First-principles data

According to r²SCAN+rVV10, C7H7AgO3S in P2_1/c, No. 14 has an in-plane electron effective mass of 0.96 m_0, an electron density-of-states effective mass of 1.4 m_0, a 300 K effective density of conduction-band states N_C of 4.4e+19 per cm³, a splitting between the lowest and second-lowest conduction bands of 0.14 eV, a m_h* of 7.5 m_0 and an in-plane effective mass of holes of 5.0 m_0.

According to r²SCAN+rVV10, C17H10AgF5N4O2 in P-1, No. 2 has an in-plane electron effective mass of 2.9 m_0, an electron density-of-states effective mass of 3.7 m_0, a 300 K effective density of conduction-band states N_C of 1.8e+20 per cm³, a splitting between the lowest and second-lowest conduction bands of 0.22 eV, a density-of-states mass m_d* for holes of 14 m_0 and a VB effective density of states at 300 K of 1.3e+21 per cm³.

At the r²SCAN+rVV10 level, RbSnF3 in Pmmn, No. 59 shows an in-plane electron effective mass of 0.58 m_0, an electron density-of-states effective mass of 2.8 m_0, a 300 K effective density of conduction-band states N_C of 1.2e+20 per cm³, a splitting between the lowest and second-lowest conduction bands of 0.00 eV, a m_h* of 2.7 m_0 and an in-plane effective mass of holes of 1.8 m_0.

According to r²SCAN+rVV10, InHfF5 in Immm, No. 71 has an in-plane electron effective mass of 0.53 m_0, an electron density-of-states effective mass of 1.0 m_0, a 300 K effective density of conduction-band states N_C of 2.5e+19 per cm³, a splitting between the lowest and second-lowest conduction bands of 0.78 eV, a m_h* of 5.4 m_0 and an in-plane effective mass of holes of 4.1 m_0.

According to r²SCAN+rVV10, C6H5N2NaO6 in C2, No. 5 has an in-plane electron effective mass of 13 m_0, an electron density-of-states effective mass of 9.0 m_0, a 300 K effective density of conduction-band states N_C of 6.8e+20 per cm³, a splitting between the lowest and second-lowest conduction bands of 0.09 eV, a m_h* of 3.5 m_0 and an in-plane effective mass of holes of 2.4 m_0.

At the r²SCAN+rVV10 level, Zn(O2)F2 in P2/c shows an in-plane electron effective mass of 8.8 m_0, an electron density-of-states effective mass of 16 m_0, a 300 K effective density of conduction-band states N_C of 1.7e+21 per cm³, a gap to the next-higher conduction band in the same spin channel of 0.00 eV, a m_h* of 35 m_0 and an in-plane effective mass of holes of 24 m_0.

According to r²SCAN+rVV10, Bi4O4I3Cl in Amm2 has an in-plane electron effective mass of 0.25 m_0, an electron density-of-states effective mass of 0.58 m_0, a 300 K effective density of conduction-band states N_C of 1.1e+19 per cm³, a splitting between the lowest and second-lowest conduction bands of 0.64 eV, a m_h* of 0.83 m_0 and an in-plane effective mass of holes of 0.56 m_0.

At the r²SCAN+rVV10 level, BiHgSbS4 in C2/m, No. 12 shows an in-plane electron effective mass of 0.37 m_0, an electron density-of-states effective mass of 0.35 m_0, a 300 K effective density of conduction-band states N_C of 5.2e+18 per cm³, a splitting between the lowest and second-lowest conduction bands of 0.42 eV, a m_h* of 0.57 m_0 and an in-plane effective mass of holes of 0.41 m_0.

According to r²SCAN+rVV10, AgSeF5 in Pnma, No. 62 has an in-plane electron effective mass of 1.5 m_0, an electron density-of-states effective mass of 1.4 m_0, a 300 K effective density of conduction-band states N_C of 4.2e+19 per cm³, a splitting between the lowest and second-lowest conduction bands of 0.06 eV, a m_h* of 15 m_0 and an in-plane effective mass of holes of 9.8 m_0.

At the r²SCAN+rVV10 level, Pb2TcBr8 in C2/m shows an in-plane electron effective mass of 11 m_0, an electron density-of-states effective mass of 7.3 m_0, a 300 K effective density of conduction-band states N_C of 4.9e+20 per cm³, a gap to the next-higher conduction band in the same spin channel of 0.00 eV, a m_h* of 2.4 m_0 and an in-plane effective mass of holes of 1.7 m_0.

According to r²SCAN+rVV10, ZnGaCl4 in P-1 has an in-plane electron effective mass of 0.72 m_0, an electron density-of-states effective mass of 1.8 m_0, a 300 K effective density of conduction-band states N_C of 5.8e+19 per cm³, a splitting between the lowest and second-lowest conduction bands of 0.29 eV, a m_h* of 6.4 m_0 and an in-plane effective mass of holes of 8.1 m_0.

According to r²SCAN+rVV10, ScInBr4 in C2/m, No. 12 has an in-plane electron effective mass of 1.1 m_0, an electron density-of-states effective mass of 3.0 m_0, a 300 K effective density of conduction-band states N_C of 1.3e+20 per cm³, a splitting between the lowest and second-lowest conduction bands of 0.84 eV, a m_h* of 0.79 m_0 and an in-plane effective mass of holes of 0.54 m_0.

At the r²SCAN+rVV10 level, C16H8Ag2F6N2O4 in C2/c, No. 15 shows an in-plane electron effective mass of 2.4 m_0, an electron density-of-states effective mass of 7.3 m_0, a 300 K effective density of conduction-band states N_C of 5e+20 per cm³, a splitting between the lowest and second-lowest conduction bands of 0.00 eV, a m_h* of 5.2 m_0 and an in-plane effective mass of holes of 3.5 m_0.

At the r²SCAN+U+rVV10 level, TlSrTiBr6 in Cc, No. 9 shows an in-plane electron effective mass of 12 m_0, an electron density-of-states effective mass of 7.3 m_0, a 300 K effective density of conduction-band states N_C of 4.9e+20 per cm³, a gap to the next-higher conduction band in the same spin channel of 0.00 eV, an energy of the opposite-spin conduction band minimum above the CBM of 0.66 eV and a m_h* of 10 m_0.

At the r²SCAN+U+rVV10 level, Fe2Cl3F in C2/m, No. 12 shows an in-plane electron effective mass of 42 m_0, an electron density-of-states effective mass of 19 m_0, a 300 K effective density of conduction-band states N_C of 2.1e+21 per cm³, a gap to the next-higher conduction band in the same spin channel of 0.00 eV, a m_h* of 27 m_0 and an in-plane effective mass of holes of 19 m_0.

At the r²SCAN+rVV10 level, P2Te4O13 in P2_1/c, No. 14 shows an in-plane electron effective mass of 7.7 m_0, an electron density-of-states effective mass of 5.7 m_0, a 300 K effective density of conduction-band states N_C of 3.4e+20 per cm³, a splitting between the lowest and second-lowest conduction bands of 0.00 eV, a m_h* of 2.7 m_0 and an in-plane effective mass of holes of 2.1 m_0.

According to r²SCAN+rVV10, MoO(P2O7) in C2/m, No. 12 has an in-plane electron effective mass of 0.88 m_0, an electron density-of-states effective mass of 3.5 m_0, a 300 K effective density of conduction-band states N_C of 1.6e+20 per cm³, a splitting between the lowest and second-lowest conduction bands of 0.00 eV, a m_h* of 7.7 m_0 and an in-plane effective mass of holes of 5.2 m_0.

According to r²SCAN+U+rVV10, In2VBr5 in Fmm2, No. 42 has an in-plane electron effective mass of 30 m_0, an electron density-of-states effective mass of 13 m_0, a 300 K effective density of conduction-band states N_C of 1.2e+21 per cm³, a gap to the next-higher conduction band in the same spin channel of 0.36 eV, a m_h* of 1.9 m_0 and an in-plane effective mass of holes of 3.7 m_0.

According to r²SCAN+rVV10, IrSbSe4 in C2/m, No. 12 has an in-plane electron effective mass of 0.63 m_0, an electron density-of-states effective mass of 0.97 m_0, a 300 K effective density of conduction-band states N_C of 2.4e+19 per cm³, a splitting between the lowest and second-lowest conduction bands of 0.71 eV, a m_h* of 0.54 m_0 and an in-plane effective mass of holes of 1.7 m_0.

According to r²SCAN+rVV10, KPuBr4 in C2/m has an in-plane electron effective mass of 5.0 m_0, an electron density-of-states effective mass of 8.1 m_0, a 300 K effective density of conduction-band states N_C of 5.7e+20 per cm³, a gap to the next-higher conduction band in the same spin channel of 0.23 eV, an energy of the opposite-spin conduction band minimum above the CBM of 1.66 eV and an in-plane effective mass of holes of 50 m_0.

At the r²SCAN+rVV10 level, TaAsO4 in C2/m shows an in-plane electron effective mass of 2.3 m_0, an electron density-of-states effective mass of 7.5 m_0, a 300 K effective density of conduction-band states N_C of 5.1e+20 per cm³, a splitting between the lowest and second-lowest conduction bands of 0.00 eV, a m_h* of 2.0 m_0 and an in-plane effective mass of holes of 2.7 m_0.

According to r²SCAN+rVV10, KB5O7(OH)2·H2O in P21/c has an in-plane electron effective mass of 0.58 m_0, an electron density-of-states effective mass of 0.57 m_0, a 300 K effective density of conduction-band states N_C of 1.1e+19 per cm³, a splitting between the lowest and second-lowest conduction bands of 0.71 eV, a m_h* of 17 m_0 and an in-plane effective mass of holes of 14 m_0.

At the r²SCAN+rVV10 level, ThI3Cl in C2/m, No. 12 shows an in-plane electron effective mass of 7.5 m_0, an electron density-of-states effective mass of 8.8 m_0, a 300 K effective density of conduction-band states N_C of 6.5e+20 per cm³, a splitting between the lowest and second-lowest conduction bands of 0.01 eV, a m_h* of 1.3 m_0 and an in-plane effective mass of holes of 1.1 m_0.

According to r²SCAN+rVV10, LiScBr4 in P2/m, No. 10 has an in-plane electron effective mass of 1.1 m_0, an electron density-of-states effective mass of 6.6 m_0, a 300 K effective density of conduction-band states N_C of 4.3e+20 per cm³, a splitting between the lowest and second-lowest conduction bands of 0.82 eV, a m_h* of 1.5 m_0 and an in-plane effective mass of holes of 1.3 m_0.

At the r²SCAN+rVV10 level, LiSeBr4 in P-1, No. 2 shows an in-plane electron effective mass of 0.37 m_0, an electron density-of-states effective mass of 1.9 m_0, a 300 K effective density of conduction-band states N_C of 6.4e+19 per cm³, a gap to the next-higher conduction band in the same spin channel of 1.74 eV, a m_h* of 0.47 m_0 and an in-plane effective mass of holes of 0.34 m_0.

At the r²SCAN+rVV10 level, Tl4PuS4 in C2/m, No. 12 shows an in-plane electron effective mass of 5.2 m_0, an electron density-of-states effective mass of 5.3 m_0, a 300 K effective density of conduction-band states N_C of 3.1e+20 per cm³, a gap to the next-higher conduction band in the same spin channel of 0.04 eV, an energy of the opposite-spin conduction band minimum above the CBM of 1.05 eV and a m_h* of 0.97 m_0.

At the r²SCAN+rVV10 level, SnTe2S6 in C2/m, No. 12 shows an in-plane electron effective mass of 0.22 m_0, an electron density-of-states effective mass of 0.54 m_0, a 300 K effective density of conduction-band states N_C of 9.9e+18 per cm³, a splitting between the lowest and second-lowest conduction bands of 0.15 eV, a m_h* of 1.0 m_0 and an in-plane effective mass of holes of 0.77 m_0.

According to r²SCAN+U+rVV10, TiOBr in Pmmn, No. 59 has an in-plane electron effective mass of 1.4 m_0, an electron density-of-states effective mass of 5.0 m_0, a 300 K effective density of conduction-band states N_C of 2.8e+20 per cm³, a gap to the next-higher conduction band in the same spin channel of 0.32 eV, a m_h* of 3.7 m_0 and an in-plane effective mass of holes of 2.8 m_0.

At the r²SCAN+rVV10 level, C8H2CdCl2O4 in P2_1/c, No. 14 shows an in-plane electron effective mass of 3.5 m_0, an electron density-of-states effective mass of 7.3 m_0, a 300 K effective density of conduction-band states N_C of 5e+20 per cm³, a splitting between the lowest and second-lowest conduction bands of 0.00 eV, a m_h* of 7.0 m_0 and an in-plane effective mass of holes of 4.8 m_0.

According to r²SCAN+rVV10, α-Hf(HPO4)2·H2O has an in-plane electron effective mass of 5.9 m_0, an electron density-of-states effective mass of 11 m_0, a 300 K effective density of conduction-band states N_C of 9.4e+20 per cm³, a splitting between the lowest and second-lowest conduction bands of 0.00 eV, a m_h* of 9.6 m_0 and an in-plane effective mass of holes of 6.7 m_0.

At the r²SCAN+rVV10 level, OsSe2 in C2/m shows an in-plane electron effective mass of 0.90 m_0, an electron density-of-states effective mass of 1.9 m_0, a 300 K effective density of conduction-band states N_C of 6.5e+19 per cm³, a splitting between the lowest and second-lowest conduction bands of 0.11 eV, a m_h* of 0.81 m_0 and an in-plane effective mass of holes of 0.59 m_0.

According to r²SCAN+rVV10, BiIrBr6 in C2, No. 5 has an in-plane electron effective mass of 2.3 m_0, an electron density-of-states effective mass of 1.9 m_0, a 300 K effective density of conduction-band states N_C of 6.6e+19 per cm³, a splitting between the lowest and second-lowest conduction bands of 0.28 eV, a m_h* of 2.4 m_0 and an in-plane effective mass of holes of 2.8 m_0.